DFT results

A free-standing 2.93 nm thick (010) film of titanium disilicide [Cmcm, no. 63] (21 atomic planes, Si termination top and bottom, bulk-truncated d12(Si–Ti) = 1.99 Å, 300 K, I ∥ [100]) was studied in r2SCAN (remark: not checked against measurements), where its G_ball/W (ΔEF = -0.2 eV) equals 16.4 G₀/nm, its G_ball/W (ΔEF = -0.1 eV) equals 15.7 G₀/nm, its G_ball/W (ΔEF = +0.1 eV) equals 14.7 G₀/nm and its G_ball/W (ΔEF = +0.2 eV) equals 13.8 G₀/nm.
La-site Zr paired with O-site F in A-type lanthanum oxide (+1 charge state, spin-1/2, at the O site with 6 La neighbors at an average distance of 2.73 Å, near-C1 symmetry) was studied in DD-PBE0 on HSE06 geometries, where its spin population summed over all F atoms equals 0.00 electrons, its spin population summed over all La atoms equals 0.26 electrons, its spin population summed over all O atoms equals 0.42 electrons and its spin population summed over all Zr atoms equals 0.31 electrons.
An ordered alloy with Cl on 1 of 8 N sites in titanium nitride [Fm-3m, no. 225] (neutral Ti8N7Cl cell of symmetry Fm-3m, in tension along [100], other stresses relaxed) was studied in r2SCAN, where its interatomic distance of the most elongated Ti-Cl neighbor pair at 0% strain in tension equals 2.376 Å, its interatomic distance of the most elongated Ti-Cl neighbor pair at 1% strain in tension equals 2.405 Å, its interatomic distance of the most elongated Ti-Cl neighbor pair at 2.5% strain in tension equals 2.448 Å, its interatomic distance of the most elongated Ti-Cl neighbor pair at 5% strain in tension equals 2.521 Å, its interatomic distance of the most elongated Ti-Cl neighbor pair at 7.5% strain in tension equals 2.593 Å and its interatomic distance of the most elongated Ti-Cl neighbor pair at 10% strain in tension equals 2.665 Å.
Within rev-vdW-DF2 with HSE06 band edges, H at an interstitial site in ordered Ga0.75Al0.25P [P-43m, no. 215] (ordered alloy, elemental reference states for all atomic chemical potentials) (remark: a lower state may be missing; not checked against measurements) is found to have an E_form (EF at midgap) of 1.53 eV and a ground-state defect charge for EF − EV = Eg/2 of 1 e.